First-principles data

## ordered Ge0.5Si0.5O2 (space group Cmmm, orthorhombic), +3% [010]/[100] shear strain
SevenNet-0 (machine-learned potential) results
energy relative to the unstrained cell: 1.950 meV/atom
shear stress: 2.366 GPa

## CaPbSn2O6 (space group Pmm2, orthorhombic), lattice fixed to that of CaPbZr2O6
r²SCAN results
calculated band gap: 1.40 eV

## wurtzite AlN (space group P63mc), -0.5% biaxial strain in the (0001) plane
MEAM (force field) results
lowest optical phonon at the zone centre (negative if imaginary): 189.3 cm⁻¹

## Ba2VNbO6 (space group P4/mmm, tetragonal)
r²SCAN results
net magnetic moment: 0.18 μB/atom